DFT results

W4Fe3 in P6/mmm by DFT-r2SCAN → unscreened intraband plasma energy 3.29 eV, plasmonic quality factor −ε_1/ε_2 at 633 nm 0.20, solar absorptance at zero transmittance 34 %, visible light transmittance of a 10 nm film 15 %, energy width ΔE of the hyperbolic window 0.00 eV, mean imaginary part of the interband dielectric function from 800 to 2500 nm 69
KAc2I7 in Cmmm, orthorhombic by r2SCAN+rVV10 → calculated smallest same-k valence-to-conduction gap with SOC 3.10 eV
C2H12N2O7P2 in P-1, triclinic by DFT-HSE06 → calculated minimum direct band gap 7.61 eV, calculated electronic band gap E_g with SOC included 7.54 eV
BaMgSn in P63/mmc by DFT-HSE06 → calculated minimum direct band gap 0.35 eV, calculated electronic band gap E_g with SOC included 0.00 eV
C12H11NO3S2 in P-1, triclinic by r2SCAN+rVV10 → Bader partial charge averaged over C sites 0.30 e, Bader partial charge averaged over H sites 0.09 e, Bader partial charge averaged over O sites -1.19 e, Bader partial charge averaged over N sites -1.29 e, Bader partial charge averaged over S sites 0.16 e
Pt2NiAl in Fm-3m, cubic by DFT-r2SCAN → ħω_p 4.57 eV, root mean square (RMS) electron velocity on the Fermi surface 3.67 ×10⁵ m/s, bulk resistivity × electron mean free path 11.8 ×10⁻¹⁶ Ω m², current spin polarization 47 %
K3Ag3As2 in R-3m, rhombohedral by r2SCAN+rVV10 → m_h (∥ ab) 0.74 m_0, hole mass parallel to the c-axis 1.6 m_0
Sr3Ir2Sb3 in Cmcm, orthorhombic, 193Ir Mössbauer spectrum by r2SCAN+rVV10 → Ir isomer shift relative to Ir metal -0.23 mm/s
VSbO2 in C2/m, monoclinic by r2SCAN+U → avg. Bader vol. (V) 8.6 Å^3, avg. Bader vol. (Sb) 21.7 Å^3, avg. Bader vol. (O) 12.5 Å^3
TaWO5 in C2/c, monoclinic by r2SCAN+U → valence-band separation E_v1 − E_v2 within the VBM spin channel 0.00 eV
Ti5Si2Sb2 in Cmce by DFT-r2SCAN → shear modulus μ 52.9 GPa, elastic modulus 139 GPa, Poisson ratio 0.31, ρ 5.69 g/cm^3, B 122 GPa, elastic anisotropy (universal index) 1.4
Pr(HSeO3)(SeO3) in Pca2_1, orthorhombic by r2SCAN+rVV10 → electron effective mass 4.00 m_0
Sr2Hg(BO3)2 in C2/m, monoclinic by DFT-r2SCAN → ΔE_f -2.5 eV/atom
CrNi6Sn in P4/mmm, tetragonal by DFT-r2SCAN → compression modulus 191 GPa
CaPtZn in Cmcm by DFT-r2SCAN → avg. Bader vol. (Ca) 13.9 Å^3, avg. Bader vol. (Pt) 28.8 Å^3, avg. Bader vol. (Zn) 16.6 Å^3
Tl3InCl6 in P4_2/m, tetragonal by r2SCAN+rVV10 → avg. Bader vol. (Tl) 29.4 Å^3, avg. Bader vol. (In) 13.4 Å^3, avg. Bader vol. (Cl) 28.6 Å^3